| Compound | Symmetry | Case | Functional | Remark | K self-force constant along the softest principal axis [eV/Å²] | on-site IFC of K (intermediate axis) [eV/Å²] | Maximum principal value of the onsite force-constant tensor Φii of the potassium atom [eV/Å²] |
|---|---|---|---|---|---|---|---|
| wurtzite GaN | P63mc | K on Ga's site, charge -2 | DFT-PBEsol | - | 9.7 | 9.7 | 10.0 |
| zinc-blende GaAs | F-43m | K on Ga's site, charge -2, K relaxed off the site | DFT-PBEsol | from a small supercell, whose images affect the defect strongly; rough, as an atom is too loosely held to be harmonic | 2.5 | 2.5 | 7.9 |